Calculated properties

La2CCl [R-3m], neutral Cl vacancy, 28-atom cell, from the pure elements by LAK (remark: doubtful: it includes the strain energy of another functional's geometry) → defect formation energy 4.70 eV
LiSbSn₂O₆ [R3] by MACE-MPA-0 (machine-learned potential) → energy of formation -1.69 eV/atom
NiAs-type SnCu [P63/mmc], neutral H interstitial, 32-atom cell, Cu-rich by GGA-PBEsol → defect formation energy 0.70 eV
α-Hf (10-10), 21.9 Å film by DFT-LDA → work function 4.12 eV; vs lab value: Hf (P63/mmc): work function 3.9 eV (commercially pure, 0.2-3% Zr)